| formula | case | method | total spin-up minus spin-down population of the B atoms [electrons] | total spin-up minus spin-down population of the C atoms [electrons] | total spin-up minus spin-down population of the N atoms [electrons] |
|---|---|---|---|---|---|
| c-boron nitride | vacancy–C complex (Va_B–C_B), charge state +1, total spin 3/2, point group approx. Cs | PBEsol on HSE06 geometries | 0.05 | 0.00 | 2.94 |